Task: estimate the RPBE on rescaled r²SCAN geometries result for a free-standing 0.92 nm diameter [111] nanowire of Ir (space group Fm-3m) (31 atoms per repeat) (remark: a lower magnetic state may have been missed; functionals differ widely on its moments).
Answer: density of states at the Fermi level 1.58 states/(eV atom)

Q: What does r²SCAN give for interfacial P in the Rh(111)/Si₃N₄(0001) coincidence interface (beta polymorph of Si₃N₄) (solute on an Rh site 1.5 Å from the interface, one per 1.56 nm², 25:3 cell match, 30° rotation, Si₃N₄ strain 2% and 2%) (remark: not checked against measurements; an idealized interface, with no sites tried inside the Si3N4)?
A: The segregation energy from a substitutional site in bulk Rh (negative if bound) is -0.79 eV.

Task: estimate the r²SCAN+rVV10 result for the band of the N-H stretch of weakly hydrogen-bonded NH bonded to two Si (9 modes per cell) on β-Si3N4(0001) with 6.0 Cl and 6.0 NH per nm² (1.5 nm² surface cell) (remark: such values missed their lab check in r2SCAN+rVV10; rough for a hydrogen-bonded group).
Answer: anharmonic wavenumber (Morse estimate) 3359 cm-1

Task: estimate the r²SCAN+rVV10 result for the reaction Si-CH3 + H2O → Si-OH + CH4 of one molecule with one Si-CH3 bond in porous organosilicate glass (SiCOH) with two methyl groups to three Si (modelled as Si27C18O45H54) (at one 1.84 Å bond picked as typical, with the attacked Si bonded to 3 O and 1 C, and the leaving C to 3 H and 1 Si at angles of 111°, 111° and 111° to the bond) (remark: this method missed its lab check on reaction energies; the glass is a bond-switching model).
Answer: reaction energy (from the free gas and the empty glass, with the by-product removed to the gas, negative if favourable) -1.14 eV

Q: What does r²SCAN ΔSCF on r²SCAN+rVV10 geometries give for a surface O atom (bonded to 2 Al, and to B of the adsorbate; 0.5 Å above the adsorbate-free surface's top heavy atom; one of 2 alike) beside reacted BCl3 (split into BCl2 (on Al and O) and Cl (on Al)) on clean (0001)-oriented α-Al₂O₃ surface (coverage 0.73 × 10¹⁴ cm⁻²) (remark: its lab check passed, but had no case like this; other products may be lower)?
A: The core-level O 1s binding energy (from the vacuum level of the adsorbate-free surface, calibrated to one measured line) is 536.81 eV, the core-level O 1s binding-energy shift (relative to the substrate's own line) is 1.48 eV, the initial-state part of the O 1s shift (relative to the substrate's own line) is 1.27 eV and the final-state (screening) part of the O 1s shift (relative to the substrate's own line) is 0.21 eV.

Task: estimate the ωB97M(2)//PBE0-D3(BJ) result for the gas-phase reaction Hf(NEt2)4 + H2S → Hf(NEt2)3(SH) + HNEt2 (remark: not checked against measurements; the barrier from the reactants' complex may be much higher).
Answer: activation enthalpy at 298 K (one step, from separated reactants) 3.8 kJ/mol

Task: estimate the RPBE on rev-vdW-DF2 geometries result for one Fe atom on free-standing pristine monolayer 1H-TaS2 (remark: the same calculation in r2SCAN+rVV10 missed its lab check).
Answer: binding energy (at its deepest site, against the free atom, positive if bound) 3.55 eV and energy relative to the free atom (at the transition state for passing through) -0.92 eV

Q: What does rev-vdW-DF2 give for the transition-state structure for F diffusing into CoSi₂(111) (Si termination) (4.0 fluorine adatoms per square nanometer (2 per cell), all left on the surface but the most weakly bound, which is between its best surface site and its best buried site no deeper than 2.58 Å)?
A: The largest displacement of a host atom (in the cell, from all its F atoms together) is 0.47 Å and the strain energy of the host lattice (in the cell, from all its F atoms together) is 1.00 eV.

Q: What does r²SCAN-D4//ωB97X-D3(BJ) give for the gas-phase dissociative ionization e⁻ + CrO2HEt → Cr(O)HEt + O⁺ + 2 e⁻ (remark: not checked against measurements; the double hybrid and the other functionals disagree)?
A: The thermochemical threshold energy at 0 K is 19.48 eV.

Q: What does RPBE on rescaled r²SCAN geometries give for a free-standing 0.84 nm thick (110) film of RuAl (space group Pm-3m) (4 atomic layers, 300 K, current along [1-10]) (remark: not checked against measurements; functionals differ widely on its moments)?
A: The ballistic conductance per width is 8.96 G₀/nm, the ballistic conductance per cross-sectional area is 0.813 ×10¹⁵ S/m², the ratio to the bulk's ballistic conductance per area is 0.612 and the ratio to the bulk's conductivity (at the same constant relaxation time) is 0.494.

Q: What does optB88-vdW//r²SCAN+rVV10 give for the reaction phenol → OPh* + H* (by O-H scission) on clean (110) facet of W (surface cell area 1.13 nm²) (remark: r2SCAN+rVV10 missed its lab check on barriers)?
A: The activation barrier (from the adsorbed state) is 0.33 eV and the transition-state energy (relative to the separated reactants) is -2.06 eV.

Task: estimate the r²SCAN result for Si₃Ge (space group P-4m2) in which Ga replaces 6.25% of the Ge atoms (7.5×10²⁰ cm⁻³) (ordered alloy phase, periodic dopants in the neutral charge state, lattice vectors of the r2SCAN-relaxed undoped host) (remark: not checked against measurements).
Answer: mean linear lattice strain if the cell were freed 0.011 %, lattice strain along c if the cell were freed 0.079 %, lattice strain perpendicular to c if the cell were freed -0.023 %, linear lattice strain per dopant density 0.15 Å³ and computed change in the band gap from the dopants' lattice strain alone -0.004 eV